GGA-PBEsol gives Ni3Pt2Fe [P4/mmm] a formation energy of -0.06 eV/atom. PET-OMAD-S (machine-learned potential) gives GaCuI3Br [Cm] (remark: doubtful: it includes the strain energy of another functional's geometry) a formation energy of -0.46 eV/atom. GGA-PBE predicts that PtPdTe2 [C2/m] has a formation energy of -0.31 eV/atom. GGA-PBEsol predicts that NiPd2IrGe2 [P-4m2] has a formation energy of -0.42 eV/atom. DFT-LDA gives WTa3O8 [C2/m] (remark: doubtful: it includes the strain energy of another functional's geometry) a formation energy of -2.94 eV/atom. PBE+D3 predicts that β-lead monoxide [Pbcm] has a formation energy of -1.10 eV/atom. Experimentally, it has a formation enthalpy of -217 kJ/mol (β, orthorhombic). PBE+D3(BJ) gives Nb2PdS3Se3 [Cm] a formation energy of -0.81 eV/atom. PET-OMAD-S+D3(BJ) (machine-learned potential) predicts that GaInSeTe [P3m1] has a formation energy of -0.32 eV/atom. PET-MAD-S 1.6 (machine-learned potential) gives ordered Hf0.5Zr0.5N [P4/mmm] a formation energy of -1.94 eV/atom. DFT-LDA gives Al3InAs2Sb2 [Pmm2] a formation energy of -0.24 eV/atom. r²SCAN gives cubic germanium monotelluride (remark: doubtful: it includes the strain energy of another functional's geometry) a formation energy of 0.00 eV/atom. In the lab, GeTe (R3m) shows a formation enthalpy of -33.4 kJ/mol (298 K). GGA-PBE predicts that NbTiBa2O6 [P4/mmm] has a formation energy of -2.99 eV/atom. MACE-MPA-0 (machine-learned potential) predicts that B1 lutetium mononitride has a formation energy of -1.92 eV/atom. Experimentally, it has a formation enthalpy of -339 kJ/mol, or -1.76 eV/atom (rock salt). PET-OMat-S (machine-learned potential) gives In2Ga5P7 [R3m] a formation energy of -0.34 eV/atom. LAK predicts that ordered TiSi0.75Ge0.25 [P2/m] (remark: doubtful: it includes the strain energy of another functional's geometry) has a formation energy of -0.39 eV/atom. GGA-PBE gives Si3GeAs4O2 [P1] (remark: doubtful: it includes the strain energy of another functional's geometry) a formation energy of -0.57 eV/atom. DFT-LDA gives Sn3ZrSe8 [P-3m1] (remark: doubtful: it includes the strain energy of another functional's geometry) a formation energy of -0.52 eV/atom. PET-OMat-S+D3(BJ) (machine-learned potential) gives Bi2Sb2S3Te3 [Cm] a formation energy of -0.25 eV/atom. r²SCAN gives HgCdAg2As2S6 [P1] a formation energy of -0.29 eV/atom. DFT-LDA predicts that dinickel germanide [Pnma] (remark: doubtful: it includes the strain energy of another functional's geometry) has a formation energy of -0.31 eV/atom. Experimentally, Ni2Ge (Pnma) has a formation enthalpy of -111 kJ/mol. AM05 gives Pt4Pd2Ge3 [Amm2] (remark: doubtful: it includes the strain energy of another functional's geometry) a formation energy of -0.46 eV/atom. r2SCAN+D3(BJ) predicts that an isolated sheet of ordered InTe0.5Se0.5 [R3m] (1L) has a formation energy of -0.48 eV/atom. PET-MAD-S 1.6 (machine-learned potential) predicts that BiSbSeTe2 [R3m] (remark: doubtful: it includes the strain energy of another functional's geometry) has a formation energy of -0.21 eV/atom. PET-OMat-S (machine-learned potential) gives AuPtTi2 [P4/mmm] a formation energy of -0.64 eV/atom.